DFT results

Mg2Pd in Fm-3m, cubic by LDA => DOS near E_F (about ±0.2 eV) 0.321 states/eV per atom, average Fermi velocity 10.12 10⁵ m/s, Voigt–Reuss–Hill shear modulus 21.23 GPa, aggregate Young's modulus Y (VRH) 57.44 GPa, elastic tensor component C11 106.6 GPa, elastic tensor component C12 44.16 GPa
manganese distannide in I4/mmm, tetragonal by HSE06 (remark: not the ground state; doubtful: it relaxed to a cell whose proportions differ from the given one's by over 8%) => DOS near E_F (about ±0.2 eV) 0.452 states/eV per atom, spin polarisation in the vicinity of the Fermi level -31.49 %, elastic tensor component C11 77.15 GPa, elastic tensor component C12 31.31 GPa, elastic tensor component C13 41.68 GPa, elastic tensor component C33 47.32 GPa
ZrW2HfC4 in C2/m, on the lattice of ZrW2TiC4 by BLYP => DOS near E_F (about ±0.2 eV) 0.300 states/eV per atom
MoRu2Ni in P4/mmm, +1.6% uniaxial strain along [100] by OFR2 => DOS near E_F (about ±0.2 eV) 0.674 states/eV per atom, average Fermi velocity 4.525 10⁵ m/s